Computed values

When AlZn2Cu (Pmmn) is calculated with r2SCAN meta-GGA, the D(E) averaged from about 0.2 eV below to about 0.2 eV above EF is 0.187 states/eV per atom.
When ordered In0.75Al0.25P0.25As0.75 (P3m1) is calculated with HSE12s, the calculated minimum vertical band gap is 0.981 eV.
We ran r2SCAN+rVV10 on Ag2RuSc3 (P4/mmm) and found that its mean atomic volume is 18 Å³/atom.
We ran r2SCAN meta-GGA on AlB2-type HfB2 (under uniaxial strain of -1% in the [1-100] direction) and found that its lowest optical-branch frequency at the BZ center (negative for an imaginary mode) is 443.9 1/cm.
When CdCaSi (P4/nmm) is calculated with DFT-LDA, the D(E) averaged from about 0.4 eV below to about 0.4 eV above EF is 0.263 states/eV per atom.
When GaInZn (P4/nmm) is calculated with r2SCAN meta-GGA (remark: without LO-TO splitting), the highest Γ-point phonon frequency is 168 1/cm.
When Ti2Ba3S6 (I4/mmm) is calculated with HSE06 hybrid DFT, the magnetic moment is 0.2 Bohr magnetons per atom.
We ran DFT (PBEsol) on Al3AsSb2 (Imm2) and found that its longitudinal wave velocity of the polycrystalline aggregate is 4.973 km s⁻¹, its vt (polycrystal) is 2.781 km s⁻¹ and its θD from the mean sound velocity is 307.0 K.